Computed values

Task: estimate the CCSD(T)//ωB97X-D3(BJ) result for the gas-phase electron-impact dissociative ionization e + SiF2Cl → SiF2⁺ + Cl + 2e (remark: not checked against measurements).
Answer: 0 K thermochemical limit for the reaction 13.35 eV

Q: What does PBEsol on HSE06 geometries give for the vacancy–H complex (V_Ga–H_i) in wurtzite GaN (+1 charge state, S = 3/2, symmetry close to Cs) (remark: a state with opposed spins is lower; the ground state is unsure)?
A: The integrated spin density summed over all Ga sites is 0.01 electrons, the integrated spin density summed over all H sites is 0.02 electrons and the integrated spin density summed over all N sites is 2.96 electrons.

Task: estimate the r2SCAN with HSE06 band edges result for Ag on Ga's site in alpha-Ga2O3 in R-3c.
Answer: upper limit of the stable charge-state range 2 e and q_min (lowest stable charge state) -2 e

Q: What does HSE06 give for O vacancy with added N near the amorphous Al2O3/amorphous InGaZnO4 interface (1.6 Å into the a-InGaZnO4 from interface 2) (remark: one site in one model; includes a wider rearrangement of the stack; a lower structure may be missing; not checked against measurements)?
A: The binding energy of N relative to a free N atom (positive if bound), charge state +2 before and after binding is 1.21 eV and the binding energy with respect to atomic N (positive = exothermic binding) at EF = EC of amorphous InGaZnO4 is 4.31 eV.

Task: estimate the B3LYP-D4/C-PCM with no outer waters result for [Sn(C2O4)(H2O)2](aq) (distorted seesaw, singlet, ligand bound by 2 carboxyl O; ligand, in any protonation state: oxalate).
Answer: bond distance d(O–H) for the H with the most positive atomic charge 0.972 Å, ZPE correction 191.6 kJ/mol and co-ordination number of the tin centre 4

Q: What does ωB97X-D3(BJ) give for gaseous GaMe2(NHtBu)⁺ (doublet, cation of: (tert-butylamido)dimethylgallium)?
A: The ZPVE is 5.706 eV.

Task: estimate the PBEsol + Boltzmann transport with a constant mean free path result for Mo6SbS8 in R-3 (r2SCAN structure) (remark: the same calculation in r2SCAN missed its lab check; a component's sign depends on the scattering that is assumed; so anisotropic that a polycrystal's value can lie far from the mean).
Answer: low-field ordinary Hall constant at 295 K for a field applied along the a direction (positive if hole-like) 5.66 ×10⁻¹⁰ m³/C, ordinary Hall resistivity per unit field ρH/B at 295 K for weak B along c (negative for electron-like conduction) 10.3 ×10⁻¹⁰ m³/C and orientationally averaged weak-field ordinary Hall coefficient at 295 K 7.20 ×10⁻¹⁰ m³/C

Task: estimate the optB88-vdW//rev-vdW-DF2 result for CH3N(C)CH2CH2N(CH2)CH3(ads) on NiAl(110) with Al/Ni termination (remark: the same calculation in rev-vdW-DF2 missed its lab check).
Answer: formation energy w.r.t. CH4(g) + NH3(g) + H2(g) 6.57 eV